the Bethe-Salpeter equation (on r²SCAN's bands) gives cubic Cs₂LiSbCl₆ in Fm3̄m (gap: HSE06) a binding energy of the lowest singlet exciton by the Bethe-Salpeter equation of 0.868 eV, a height of the first bright exciton above the lowest singlet of 0.000 meV, a separation of the lowest singlet from the first that isn't dark of 0.000 meV, a total oscillator strength of the first bright exciton of 3.22 per nm³, a best-polarised oscillator strength of the first bright exciton of 3.2 per nm³ and a height of the lowest singlet exciton above the lowest triplet of 977.4 meV.